Computed values

| Formula | Space group | Case | Functional | Remark | Result |
|---|---|---|---|---|---|
| Sn2Si5CGe6 | P1 | neutral Si vacancy (site 2 of 3), 42-atom cell | hybrid DFT (HSE06) | - | calculated width of the largest electronic gap close to EF 0.297 eV; calculated gap between the highest occupied and lowest unoccupied levels 0.000 eV |
| SrB2PtO6 | R-3 | point defect Ga_B, 1 in 8 | hybrid DFT (HSE06) | - | lattice parameter a 4.887 angstrom; length of lattice vector c 16.93 angstrom; mean dopant–neighbour distance over the 3 closest atoms 1.823 angstrom; change in cell volume per atom 1.913 % |
| FeCo4 | - | (0001) surface slab, about 8 Å thick ({111} on the underlying cubic axes), with Mn for the outermost Co | WC | - | D(E) averaged from about 0.2 eV below to about 0.2 eV above EF 0.819 states/eV per atom; spin polarization near the Fermi level -57.44 %; maximum spin magnetic moment on a single atom 3.953 μB |
| Ba2IrO4 | P4/mmm | point defect S_O, 1 in 16 | DFT (PBEsol) | not the ground state; doubtful: the moment doesn't fit the electron count, so bands are partly filled on this k-mesh | D(E) averaged from about 0.4 eV below to about 0.4 eV above EF 0.469 states/eV per atom; spin polarization near the Fermi level -4.28 %; total spin magnetic moment of the cell 10.23 μB; maximum spin magnetic moment on a single atom 1.135 μB |
| TiRu3RhAl3 | P4mm | point defect Hf_Ti, 1 in 4 | hybrid DFT (HSE06) | - | substitutional energy 0.41 eV |
| MnPdTe2 | R3m | sheet, 1 layer | DFT (r2SCAN) | doubtful: it includes the strain energy of another functional's geometry | formation energy per atom -0.36 eV/atom |
| (11-20) Zr3N4 surface | R-3m | 8.5 Å film | DFT (r2SCAN) | - | CBM depth below vacuum 2.17 eV |
| ordered Ga0.8Al0.2Sb | F222 | - | HISS | - | D(E) averaged from about 0.4 eV below to about 0.4 eV above EF 0.325 states/eV per atom |
| CuZrP2 | P4/nmm | Au substituting for Cu, 1 in 8 | DFT (r2SCAN) | - | lattice parameter a 3.608 angstrom; length of lattice vector c 9.414 angstrom; mean dopant–neighbour distance over the 8 closest atoms 2.578 angstrom; change in cell volume per atom 1.653 % |
| (001) Nb2O2F3 surface | C2/c | 10.7 Å film | DFT (r2SCAN) | - | average nearest-neighbor distance 1.962 angstrom; slab thickness d between the centres of the outermost atoms 12.06 angstrom; separation of the closest pair of atoms 1.833 angstrom |
| Sc4GaC2Bi | P-6m2 | - | DFT (r2SCAN) | - | D(E) averaged from about 0.2 eV below to about 0.2 eV above EF 0.284 states/eV per atom |
| Al2BP2As | P3m1 | point defect Sb_P (next to 1 B), 1 in 18 | DFT (PBEsol) | - | substitutional energy 2.11 eV |
| CsRbH2Br3Cl | C2 | - | DFT (r2SCAN) | doubtful | hole conductivity effective mass (directional harmonic mean) 1.254 mₑ |
| (11-20) TlCoBiCl6 surface | P312 | 10.0 Å film | PET-OMat-S (machine-learned potential) | - | surface energy σ 0.11 J/m² |
| (010) Ga2AlPAs2 surface | Imm2 | 4.0 Å film | HSE06@PBE | - | calculated Eg 2.48 eV |
| SrMnTeO6 | P312 | point defect Mn_i⁰, 27-atom cell | hybrid DFT (HSE06) | - | calculated gap between the highest occupied and lowest unoccupied levels 0.000 eV; total spin magnetic moment of the cell 16 μB; maximum spin magnetic moment on a single atom 4.313 μB |
| InGaSSe | C2/m | Al substituting for Ga, 1 in 6 | r2SCAN+D3(BJ) | - | lattice parameter a 10.71 angstrom; unit-cell parameter b 3.850 angstrom; length of lattice vector c 10.09 angstrom; mean dopant–neighbour distance over the 4 closest atoms 2.409 angstrom; change in cell volume per atom -0.004 % |
| Y3Pt2AuZn3 | P-62m | - | MACE-MPA-0 (machine-learned potential) | - | formation energy per atom -0.88 eV/atom |
| rhombohedral CrCl3 | R-3 | atomically thin sheet, 2 layers | rev-vdW-DF2 | - | cleavage energy Ecl 0.23 J/m² |
| TaNbMoCr | F-43m | point defect W_Mo, 1 in 8 | DFT (r2SCAN) | - | substitutional energy 0.22 eV |
| CrP2 | - | (100) surface slab, about 7 Å thick | DFT (PBEsol) | - | lattice parameter a 2.972 angstrom; unit-cell parameter b 7.003 angstrom; average nearest-neighbor distance 2.296 angstrom; thickness excluding van der Waals radii 5.316 angstrom |
| CdZnO2 | Cmmm | neutral F interstitial, 32-atom cell | hybrid DFT (HSE06) | - | calculated width of the largest electronic gap close to EF 1.756 eV; calculated gap between the highest occupied and lowest unoccupied levels 0.000 eV |
| ScInCrO6 | Fmm2 | - | evGW0@PBEsol | - | median photon energy hν for optical transitions 8.411 eV |
| Sr3Mg2Au3Sn | Amm2 | - | PET-OMAD-S (machine-learned potential) | - | bulk modulus B0 46 GPa |